| Crystal | Symmetry | Case | Method | Remark | Result | observed |
|---|---|---|---|---|---|---|
| Mo3RuN4 | P-6m2 | Mn substituting for Mo (site 4 of 4), 5.56% Mn | DFT-r2SCAN | doubtful | total magnetic moment per cell 11.44 Bohr magnetons | - |
| UK₂O₄ | I4/mmm, #139 | substitutional Np on the U site (Np(U)), sublattice concentration 1/5 | DFT-r2SCAN | - | total magnetic moment per cell 0.998 Bohr magnetons; highest spin moment of any atom 1.233 Bohr magnetons | - |
| MnCsTe₂ | P-1, #2 | neutral vacancy on the Te sublattice (V(Te)) (3-fold site), calculated in a cell of 32 atoms | DFT-r2SCAN | - | average outward displacement of the defect's nearest neighbors 0.327 Å; largest host-atom relaxation distance 0.635 Å | - |
| beta-TaNO | - | substitutional Ru on the Ta site (Ru(Ta)), sublattice concentration 1/8 | DFT-HSE06 | doubtful | theoretical width of the largest electronic gap close to E_F 1.549 eV | undoped TaNO (P21/c): band gap 2.5 eV (approximate value) |
| Ni₂Cu₅MnCa₄As₈ | I-42m, #121 | - | DFT-PBEsol | - | net magnetization 0.1 μB/atom | - |
| In₂Ir₂Sr | Fmmm, #69 | - | PET-OMAD-S (machine-learned potential) | - | cell volume per atom 22 Å^3/atom | - |
| Au3Ag5In4 | P3m1 | neutral Ag vacancy (next to 9 Ag and 3 In), 48-atom cell, from the pure elements | DFT-PBEsol | - | defect formation enthalpy ΔH_f 0.7 eV | - |
| (100)-oriented Co₅Ta surface | Cmmm, #65 | 5.3 Å thick layer | DFT (LDA) | - | electron work function 4.5 eV | - |
| Ti2VPd8 | C2/m | - | OFR2 | doubtful: it includes the strain energy of another functional's geometry | ΔH_f -0.5 eV atom⁻¹ | - |
| Sn₃AuCa₃Ge₂ | P31m, #157 | neutral vacancy on the Sn sublattice (V(Sn)), calculated in a cell of 27 atoms | DFT-r2SCAN | - | near-Fermi-level density of states (DOS, window half-width ≈ 0.4 eV) 0.349 states/eV per atom | - |
| SnZnSb₂ | I-42d, #122 | - | DFT-r2SCAN | - | cell volume per atom 32 Å^3/atom | - |
| AgNi₂Zr₂ | P4/mbm, #127 | - | DFT-r2SCAN | - | cell volume per atom 16 Å^3/atom | - |
| Tl₃Yb | - | slab cut parallel to the (111) plane, ca. 8 Å thick, outermost thallium exchanged for indium | DFT-PBEsol | - | electron work function 3.7 eV | - |
| TiCr₂O₄ | Fddd, #70 | neutral O interstitial (Oᵢ), calculated in a cell of 28 atoms | PBEsol+DMFT | - | largest screened d-shell local moment in the paramagnetic phase 3.840 Bohr magnetons; maximum instantaneous local moment of a d shell 3.908 Bohr magnetons | - |
| Ti₄Si₂CN | P-3m1, #164 | - | MS-B86bl | - | near-Fermi-level density of states (DOS, window half-width ≈ 0.4 eV) 0.394 states/eV per atom | - |
| (010)-oriented Co₂Sc₇S₂ surface | Imm2, #44 | 13.5 Å thick layer | PET-OMat-S (machine-learned potential) | - | surface energy 1.7 J/m2 | - |
| AlCrZnS₄ | Imma, #74 | - | DFT-r2SCAN | - | a 7.068 Å; b-axis length 7.082 Å; unit cell dimension c 10.01 Å | - |
| CuNiScMg | F-43m, #216 | substitutional Zr on the Sc site (Zr(Sc)), sublattice concentration 1/8 | DFT-HSE06 | - | near-Fermi-level density of states (DOS, window half-width ≈ 0.4 eV) 0.530 states/eV per atom | - |
| AgLiCs₂Br₂Cl₂ | Pmm2, #25 | - | r2SCAN+D3(BJ) | - | average electron effective mass 0.39 m_e | - |
| (100)-oriented CuNi₂Co surface | I4/mmm, #139 | 3.5 Å thick layer | WC | - | net magnetization 0.8 μB/atom | - |
| AlV₈Nb₃ | P3m1, #156 | - | r2SCAN+SOC | - | near-Fermi-level density of states (DOS, window half-width ≈ 0.4 eV) 1.098 states/eV per atom | - |
| TlBr2I | P63/mmc | S substituting for I, 1 in 8 | DFT-HSE06 | - | total magnetic moment per cell 1 Bohr magnetons; highest spin moment of any atom 0.491 Bohr magnetons | - |
| RuS | P4/nmm, #129 | free-standing 2D crystal, 1 ML | rVV10 | - | cleaving energy 0.5 J/m2 | - |
| MAB phase AlMo₂B₂ | - | - | DFT-r2SCAN | - | ρ_calc 7.217 g/cm3; average nearest-neighbour interatomic distance 2.132 Å; mean nearest-neighbour (NN) distance of molybdenum for a coordination number of 6 2.317 Å | - |